Ir (Fm-3m), cleavage fracture along a (111) sheet of H_i defects, H coverage of the plane 31.27 atoms nm⁻² or 2 per primitive 1×1 cell, no net cell charge, cleavage through a 2.22 Å interlayer gap; RPBE on rescaled r²SCAN geometries (remark: the guests by themselves already part the crystal); E_seg per H atom (bulk → relaxed cleavage surface, negative values weaken cohesion) -1.01 eV; change in relaxed work of separation ΔW_sep/W_sep,0 relative to the pure crystal -118.2 %